Simulation summary

alpha-cristobalite SiO2 (101) surface carrying 4.9 × 10¹⁴ single silanols/cm², gain peak (mostly the bend of OH bonded to C and Hf) in the infrared difference spectrum (after less before, reacting groups only, field normal to the surface, 20 cm-1 line width) of the step O-HfCl3* + glycol → O-HfCl2(OCH2CH2OH)* + HCl (earlier: HfCl4 binds at O-H and loses Cl as HCl), 1.6 nm² supercell by r2SCAN+rVV10 (remark: such values missed their lab check in r2SCAN+rVV10; the product may have lower forms) => harmonic wavenumber 1195 cm-1
RhCl(PF3)2* → Rh(PF3)2* + Cl* on Rh(111) already carrying 11.4 × 10¹⁴ Al adatoms/cm², 1.57 nm² surface supercell by harmonic transition-state theory on r2SCAN+rVV10//rev-vdW-DF2 (remark: the same calculation in rev-vdW-DF2 missed its lab check on clean surfaces' barriers; the surface itself rearranges; counts from the reactant's rearranged layer; the top may be too high, as its layer is in a higher form than the reactant's; the search may have missed a lower arrangement of the layer; the slab's lower magnetic state isn't used; may be too fast, as any rise to the separated fragments isn't counted) => log10 of the reaction probability per collision from the gas (300 °C) 0.0
decomposition of surface-bound CH3CCH2N(CH3)CH3 to surface-bound N(CH3)2 and CH3CCH2 on aluminum-terminated NiAl(100) by rev-vdW-DF2 (remark: not checked against measurements) => reaction energy (each species adsorbed separately) -0.66 eV
In on Zr's site in amorphous Ni50Zr50, mean over sites by RPBE on r2SCAN geometries (remark: not checked against measurements; a learned potential made the glass; only 2 sites gave a value; sites were chosen for an easy hop of the host's atom) => binding energy to a neighbouring Zr vacancy (positive if they attract) 0.04 eV, barrier to hop into a neighbouring Zr vacancy 0.23 eV